Q: What does hybrid DFT (HSE06) give for a Ca–Ca defect pair (Ca_Al–Ca_Al) in α-Al2O3 (charge -1, spin 1/2, about C1 symmetry, nucleus: Al with 6 O at 1.85 to 1.98 Å, 2.76 Å from the atom with the most spin) (remark: the isotropic part lacks core polarization)?
A: The principal ²⁷Al hyperfine coupling of smallest magnitude is -9.77 MHz, the principal ²⁷Al hyperfine coupling of second-largest magnitude is -11.5 MHz and the principal ²⁷Al hyperfine coupling of largest magnitude is -12.3 MHz.